SevenNet-l3i5 (machine-learned potential) gives GaAlO3 (space group R3c) (-3% uniaxial strain along [0001]) a strain energy Es of 8.727 meV atom⁻¹ and an axial stress under uniaxial loading (tensile positive) of -9.841 GPa.
MACE-MPA-0 (machine-learned potential) gives L12 NiPt3 (space group Pm-3m, cubic) (-3.6% biaxial strain in the (110) plane) a strain energy Es of 37.77 meV atom⁻¹ and a ⟨σ∥⟩ (tension positive) of -10.42 GPa.
PBEsol predicts that a free-standing 2D crystal of InS (indium(II) sulfide) (+0.8% uniaxial strain in its plane, at right angles to a shortest lattice vector) has a strain energy Es of 0.330 meV atom⁻¹ and a 2D uniaxial stress σ (positive in tension) of 0.458 N/m.
PBEsol predicts that KAlTe2 (space group I4/mcm, tetragonal) (-2% biaxial strain in the (001) plane) has a strain energy Es of 3.783 meV atom⁻¹ and a ⟨σ∥⟩ (tension positive) of -0.999 GPa.